SnSi2Ge3 (No. 44), (0 1 0) slab, d_slab = 6.1 Å, hydrogen termination | DFT (LDA) | electron affinity: 3.18 eV
antifluorite Li2Se (No. 225), (1 1 1) slab, 17.2 Å thin film | PBEsol+D3 | surface energy: 0.59 J/m²
sulvanite-type Cu3TaSe4 | rev-vdW-DF2 | mean electron mass: 1.06 electron masses
ordered In0.5Al0.5P0.5Sb0.5 (No. 160) | DFT (PBE) | lattice constant a: 4.265 Å | lattice constant c: 21.35 Å | density: 4.363 g/cm³ | mean distance to the nearest neighbour: 2.586 Å | shortest distance between two atoms: 2.541 Å
ordered Ga0.5Al0.5N (No. 156), C substitutional on N (next to 3 Al and 1 Ga), 1/18 substitution | DFT (PBE) (remark: doubtful: it includes the strain energy of another functional's geometry) | substitution energy: 4.21 eV
SnMgTiTe4 (No. 160) | rVV10 | density of states within about 0.2 eV of the Fermi level: 0.505 states/eV per atom | spin polarisation near the Fermi level: 55.03 % | largest spin moment on one atom: 0.362 μB
tetragonal WSi2, neutral Si vacancy, supercell of 27 atoms, under silicon-rich conditions | DFT (LDA) | defect formation energy: 2.86 eV
VNbO4 (No. 113) | SevenNet-l3i5 (machine-learned potential) | volume: 11.6 Å³ per atom
InGaS3 (No. 12) | PET-OMAD-S (machine-learned potential) | shear modulus (Hill average): 24.21 GPa | Young's modulus (Hill average): 64.11 GPa | Poisson's ratio (Hill average): 0.324 | longitudinal speed of sound in a polycrystal: 4.627 km/s | transverse speed of sound in a polycrystal: 2.360 km/s | elastic Debye temperature: 283.3 K
NbMoS4 (C2/m), sheet, 1 layer | PBE+D3(BJ) | mean distance to the nearest neighbour: 2.422 Å | height between the outermost atoms: 3.140 Å | lattice constant a: 3.244 Å | lattice constant b: 5.622 Å
SnSiO4 (Pmn21), (100) surface, 8.9 Å film | TPSS (remark: doubtful: it includes the strain energy of another functional's geometry) | surface energy: 1.19 J/m²
MgZn2Al2Si3N8 (No. 6) | PBE+D3 (remark: doubtful: it includes the strain energy of another functional's geometry) | energy of mixing from Zn3Al2Si3N8 and Mg3Al2Si3N8 in the Pm structure: 0.219 meV/atom